r2SCAN, with HSE06's ε∞ predicts that Ag2MnSnS4 (I-4) has a highest piezoelectric coupling k² for thickness-longitudinal vibration of 1.8 %, a piezoelectric voltage coefficient g_33 along the direction of its maximum of 110.2 mV m/N, a maximum piezoelectric energy-harvesting FOM (e31,f)²/(ε_0ε_r) of 2.0 GPa and a largest squared coupling factor of the thickness-shear mode of 7.6 %.
r²SCAN gives Zr4Zn2O (P4/mmm) (spin-orbit: if heavy) a ρ(300 K) for 8 nm × 8 nm wire (r2SCAN, SOC-corrected where applicable) of 52.8 μΩ cm.
r²SCAN predicts that the (211) surface of MnCo3Ge2 (Pmma) has a surface formation energy of 1.30 J/m².
PBEsol, with HSE06's band energies gives CdAs2O6 (P-31m) a μ(m*_DOS/m_0)^(3/2) for electrons of 26 cm2/V·s and a mobility of electrons parallel to the crystallographic c axis of 120 cm2/V·s.
HSE06+D3 gives KGaTe2 (I-42d) (remark: without LO-TO splitting) a highest optical phonon frequency at Γ of 229 cm-1.
r²SCAN gives Nb3SiC (Cmcm) a bulk modulus B_0 of 231 GPa.
r²SCAN gives Li2BaMg10(131) surface (Fmmm) a workfunction of 3.24 eV.
a calculation of effective masses (r2SCAN on HSE06+D3's structure, without spin-orbit coupling) gives In2S5 (C2/c) a magnitude of the exchange splitting of the conduction band edge of 0.00 eV, an interband spacing to the next-higher band at the electron band edge of 0.26 eV, a smallest energy separation to the next band among states near the valence band maximum of 0.00 eV, a hole effective mass in the lightest direction of 1.15 mₑ, a largest principal effective mass of holes of 3.64 mₑ and an absolute VBM offset between spin channels of 0.00 eV.
r2SCAN, from the Fermi surface predicts that ZnHf4N3 (P63/mmc) has an average Drude plasma frequency of 3.30 eV.
GGA-PBEsol gives Th2NiIr (P21/m) an electrical resistivity of a square nanowire 8 nm wide at 300 K of 25.2 μΩ cm.
r²SCAN gives Ta2Te2S (P21/m) an enthalpy of formation of -0.62 eV atom⁻¹.
Meep, on r2SCAN+rVV10 gives PmSe (P63/mmc) a WGP extinction ratio at 365 nm of 7.0 dB and a transmission of the wire grid at 365 nm of 79 %.
r2SCAN with the gap of HSE06, with independent particles gives Ba2Sc2O5 (Pbam) a 365 nm k value of the film of 0.00 and a film refractive index at 365 nm of 2.09.
r2SCAN+U gives alpha-MnMoO4 (C2/m) a net magnetization of 0.00 μB/atom.
r2SCAN's bands fitted to HSE06's (with spin-orbit coupling) predicts that Al2GeTe (I-42d) has a HSE06+SOC band gap of the bands used of 1.48 eV.
r2SCAN, static, by perturbation theory gives CuBC4N4 (P-43m) a maximum co-polarised NLO coefficient d in the static limit of 23.61 pm/V and a powder-averaged static SHG coefficient of 17.284 pm/V.
HSE06, with r2SCAN's spin-orbit correction gives TlSb3S5 (P21/c) a calculated band gap energy E_g of the photodiode material of 2.06 eV.
r²SCAN predicts that CuPt-ordered Ga0.5Al0.5As (R3m) has a lattice contribution to the thermal conductivity at 300 K, maximized over direction (Boltzmann equation, r2SCAN functional) of 46.24 W/m-K.
DD-r2SCANH with spin-orbit coupling predicts that SiSeS (P21/c) has a calculated band gap of 4.18 eV.
r²SCAN predicts that the (131) surface of YZr4N6 (C2/m) has a surface formation energy of 1.27 J/m².
r²SCAN predicts that the (110) surface of HfTa3Si2 (Fmm2) has a workfunction of 3.93 eV.
HSE06, intrinsic part, bands filled at 300 K gives ZnIn2SnAs4 (I-42m) a σ_SH (HSE06) of -2 ħ/e S/cm and an unconventional spin Hall conductivity (HSE06, spin polarisation along the spin flow) of 1 ħ/e S/cm.
HSE gives Ca4As2O9 (P-3c1) a calculated band gap of 5.19 eV.
LDA gives Mg3SeS2 (P-3m1) a reflectivity at 58.4 nm (TDDFT) of 6.1 %, a reflectivity at 30.4 nm (TDDFT) of 0.11 %, an absorption length at 58.4 nm (TDDFT) of 26.3 nm and an absorption length at 30.4 nm (TDDFT) of 618.6 nm.
phonons alone in r2SCAN, at 300 K gives BaSi (Cmcm) (spin-orbit: if heavy) a r2SCAN electron-phonon resistivity at 300 K, SOC-corrected where applicable of 69.55 μΩ cm and an electron λ_mfp (300 K, r2SCAN, any SOC correction applied) of 11.2 nm.
r2SCAN+U gives Nd2MgNiO6 (P21/c) a mean atomic volume of 11.2 Å3/atom.
r²SCAN predicts that the (21-30) surface of Tb2CTe (P63/mmc) has a surface formation energy of 0.89 J/m².
r²SCAN predicts that LiPd6Te (I4/mmm) has a ħω_p (r²SCAN) of 4.58 eV, an electrical resistivity of a square nanowire 8 nm wide at 300 K (r2SCAN) of 29.6 μΩ cm, a ρ_ph(77 K) from Ziman's formula with r2SCAN of 2.23 μΩ cm, an electron momentum relaxation time at 300 K (Drude model) of 19.51 fs, a phonon-limited temperature coefficient of resistivity α (r2SCAN, 300 K) of 0.351 % per K and a resistivity anisotropy ρ_max/ρ_min (r2SCAN) of 1.18.
HSE predicts that K2SnO3 (Pnma) has a calculated minimum direct band gap of 3.99 eV.
r2SCAN+rVV10 predicts that AgIn2AsTe2 (Cc) has an enthalpy of formation of -0.30 eV atom⁻¹.
r²SCAN predicts that MgPd2Sn2 (P-3m1) has a mean atomic volume of 19.7 Å3/atom.
r²SCAN predicts that ZrCuSn2(112) surface (P4/nmm) has a workfunction of 4.40 eV.